[LAK on r²SCAN geometries] SiGe (F-43m) with V on 6.25% of the Ge sites (1.5×10²¹ cm⁻³), ordered alloy, periodic array of neutral dopants, at the undoped r2SCAN lattice, no spin-orbit coupling (remark: not checked against measurements): band center of the minority-spin V d impurity band in the conduction band relative to E_VBM = 2.35 eV, onset of the minority-spin V d-derived conduction-band states above the VBM = 1.19 eV, upper edge of the minority-spin V d resonance in the conduction band relative to the VBM = 3.88 eV, occupancy of the minority-spin V d level in the conduction band = 0.0 %, percentage of the minority-spin V d level in the conduction band residing on the V atom = 43 %